Compound, Case, Functional, Remark, Result
Si(100)-(2×1) with H-Si-Si-H surface dimers (one H per dimer atom), "HfCl4 adsorbed on a full inhibitor layer of butylphosphonic acid (bound by BuPO3H2 + H* → PC4H10O3* + H2; 5.1 per nm²), 1.18 nm² supercell", transition-state theory on ωB97M-V//r2SCAN+rVV10, not checked against measurements; with estimated vibrations, Arrhenius E_des for intact molecular desorption at 250 °C 0.50 eV; log10(k_des/s⁻¹) for molecular desorption at 150 °C 10.4; log10(k_des/s⁻¹) for molecular desorption at 250 °C 11.6; log10(k_des/s⁻¹) for molecular desorption at 350 °C 12.4
clean W(110), "MoCl5 adsorbed on a full inhibitor layer of butanoic acid (bound by nPrCOOH → C4H7O* + O* + ½ H2; 4.0 per nm²), less one molecule per cell,, 1.48 nm² supercell", transition-state theory on r2SCAN+rVV10, not checked against measurements; with estimated vibrations, Arrhenius E_des for intact molecular desorption at 400 °C 3.43 eV; log10(ν_des / s⁻¹) for desorption of the intact molecule at 400 °C 18.7; log10(k_des/s⁻¹) for molecular desorption at 250 °C -14.4; log10(k_des/s⁻¹) for molecular desorption at 400 °C -7.0; log10(k_des/s⁻¹) for molecular desorption at 550 °C -2.3